First-principles data

Mo3S3Br in R-3, #148 / HSE06 / mean density of states in a window of roughly ±0.4 eV centred on E_F 0.429 states/eV per atom
TaRhCu4 in F-43m, neutral H interstitial, 24-atom cell / r2SCAN / mean density of states in a window of roughly ±0.4 eV centred on E_F 0.375 states/eV per atom
Ag10In3SnSb2 in Pm, neutral O interstitial, 32-atom cell / r2SCAN / mean density of states in a window of roughly ±0.4 eV centred on E_F 0.285 states/eV per atom
ZnPdIr2Sc4 in R-3m, #166, neutral Zn-site vacancy, 32-atom supercell / r²SCAN+SOC / mean density of states in a window of roughly ±0.4 eV centred on E_F 0.500 states/eV per atom